Simulation summary

## O vacancy with 2 N in place of 2 O beside it near the interface of orthorhombic Hf0.5Zr0.5O2(100) on amorphous Al2O3, at a depth of 0.7 Å in amorphous Al2O3 from interface 1
DFT-HSE06 results
remark: one site in one model; this method missed its lab check
isotropic Hf-177 hyperfine coupling constant of the atom with the largest spin density, charge state -1: 181.2 MHz

## interstitial H near the interfaces of the Si(001)/SiO2/HfO2 stack, d = 4.8 Å into a-HfO2 from the first SiO2/HfO2 interface (interface 2), 1×O in the +1 state, 3×Hf in the -1 state
DFT-HSE06 results
remark: one site in one model; the H stays a proton, with its electrons on the stack's own atoms; this method missed its lab check
isotropic Hf-177 hyperfine coupling constant of the atom with the largest spin density, charge state 0: 260.7 MHz

## V_O near the HfO2/GaN(0001) interface, 1.9 Å from the N-face GaN (000-1) interface (interface 2) into the amorphous HfO2, bonded to 2 Hf
DFT-HSE06 results
remark: one site in one model; this method missed its lab check
isotropic Hf-177 hyperfine coupling constant of the atom with the largest spin density, charge state +1: 309.2 MHz